Computed values

Task: estimate the MACE-MPA-0 (machine-learned potential) result for a (11-20)-oriented surface of Sc2CO [P-6m2] (5.7 Å thick film).
Answer: surface energy 1.37 J/m²

Q: What does PBE give for a (11-20)-oriented surface of Ga2Al2Sb3As [R3m] (6.5 Å thick film)?
A: The surface energy is 0.51 J/m².

Task: estimate the r2SCAN result for a (010)-oriented surface of CoNiCu [Imm2] (7.2 Å thick film) (remark: doubtful: it includes the strain energy of another functional's geometry).
Answer: surface energy 2.09 J/m²

Q: What does PBE+D3 give for the (11-20) surface of Ga2AlP2Sb [P3m1] (8.0 Å film) (remark: doubtful: it includes the strain energy of another functional's geometry)?
A: The surface energy is 0.74 J/m².

Task: estimate the PBE+D3 result for a (10-10)-oriented surface of wurtzite gallium mononitride (8.4 Å thick film) (remark: doubtful: it includes the strain energy of another functional's geometry).
Answer: surface energy 1.91 J/m²

Task: estimate the PBEsol result for a (110)-oriented surface of body-centered cubic elemental tantalum (18.5 Å thick film).
Answer: surface energy 2.62 J/m²
Experimentally, Ta (Im-3m) has a mean surface energy of 2.5 J/m² (solid at melting point).

Q: What does optB86b-vdW give for a (001)-oriented surface of Ru2Si [Pnma] (3.7 Å thick film) (remark: doubtful: it includes the strain energy of another functional's geometry)?
A: The surface energy is 2.75 J/m².

Q: What does r2SCAN give for a (010)-oriented surface of orthorhombic dicalcium germanide (4.8 Å thick film)?
A: The surface energy is 0.64 J/m².

Task: estimate the PBE result for a (001)-oriented surface of B20 nickel monosilicide (11.2 Å thick film) (remark: doubtful: it includes the strain energy of another functional's geometry).
Answer: surface energy 0.89 J/m²

Q: What does WC give for a (010)-oriented surface of HfTiSi2 [P2_1/m] (7.4 Å thick film) (remark: doubtful: it includes the strain energy of another functional's geometry)?
A: The surface energy is 2.06 J/m².

Q: What does LDA give for a (010)-oriented surface of B2NAs [C2/m] (5.3 Å thick film) (remark: doubtful: it includes the strain energy of another functional's geometry)?
A: The surface energy is 1.17 J/m².

Q: What does PBE give for the (010) surface of Ga3AlP2As2 [Cm] (6.0 Å film)?
A: The surface energy is 0.72 J/m².